First-principles data

GaAl₂As₃ (gallium aluminum arsenide) in Cc, monoclinic, point defect Si_Ga, growth conditions most conducive to defect formation; r2SCAN with HSE06 band edges (remark: further charges may be stable); E_form at the VBM (q = +1) -0.58 eV; E_form at the VBM (q = -1) 3.42 eV
(023)-oriented Ge1 N1 Te1 surface in C2/m, monoclinic, terminated by N over N, N, half a plane of Te and N, from the bulk band edges; r2SCAN+rVV10; IP 4.2 eV